First-principles data

| formula | symmetry | system | functional | remark | A_iso(²⁹Si) [MHz] | A_dip(²⁹Si) (A∥ = A_iso + 2A_dip) [MHz] |
|---|---|---|---|---|---|---|
| 4H-SiC | P63mc | Mg on Si's site next to interstitial F, 4H polytype, charge +1, spin 1, on the quasi-cubic site of Si, about Cs symmetry, nucleus: Si with 4 C at 1.85 to 1.89 Å, 1.85 Å from the atom with the most spin, mean of 2 alike, the higher in isotropic coupling's size of 2 such | DD-PBE0 on HSE06 geometries | the isotropic part lacks core polarization | 12.5 | -0.26 |